Simulation summary

tetragonal NbW [P4/nmm], neutral V_{W} defect, 32-atom cell, W-rich by PBEsol => defect formation energy 3.9 eV
cubic AlCoIrMn [F-43m], neutral V_{Al} defect, 32-atom cell, from the pure elements by PBEsol => defect formation energy 4.1 eV